Bi1 Br1 Po1 (space group P3m1), nanosheet, 2L | MS0 | theoretical E_g^dir 0.417 eV
rubidium bisulfide (11-20) (space group R3m), t_film = 12.9 Å | HSE12s | theoretical E_g^dir 3.915 eV
Cu2 La1 O4 Y1 (11-20) (space group P-3m1), t_film = 5.5 Å | HISS+SOC | theoretical E_g^dir 3.587 eV
At2 Cs2 O1 Rb2 (100) (space group I4/mmm), t_film = 14.2 Å | r2SCAN | theoretical E_g^dir 1.131 eV
In1 Po1 Rb1 (001) (space group Cmcm), t_film = 13.8 Å | HSEsol | theoretical E_g^dir 0.889 eV
Ca3InN3 (space group Cmcm) | HISS | theoretical E_g^dir 1.443 eV
Ge3 I2 S2 (space group C2/m), nanosheet, 2L | HSE06 | theoretical E_g^dir 1.552 eV
Ga2PAs, (110) film, about 10 Å thick, with N for the outermost As | LDA (remark: doubtful: the gap is so narrow that the bands may be crossed or inverted) | theoretical E_g^dir 0.130 eV
Al1 B2 N3 (space group P6_3/mcm), nanosheet, 1-layer | HSE06 | theoretical E_g^dir 4.887 eV
platinum(IV) selenide (space group R-3m), nanosheet, 2L | HSE06 | theoretical E_g^dir 1.771 eV
strontium monosulfide, thin film exposing the (001) face, roughly 15 Å in thickness, outermost Sr sites occupied by Pb | BLYP | theoretical E_g^dir 1.472 eV
Br6 Cd1 Cs1 Sc1 (11-20) (space group P312), t_film = 3.5 Å | HISS | theoretical E_g^dir 5.148 eV
Be1 Cd3 Te4 (100) (space group I-42m), t_film = 9.4 Å | r2SCAN | theoretical E_g^dir 1.007 eV
Ag2 B1 In1 S4 (100) (space group I-4), t_film = 8.3 Å | HISS | theoretical E_g^dir 2.997 eV
Ru1 Se1 Te1 (001) (space group P2_13), t_film = 9.2 Å | HISS | theoretical E_g^dir 1.793 eV
matlockite-type BaFCl (100), t_film = 6.5 Å | HSE06 | theoretical E_g^dir 5.675 eV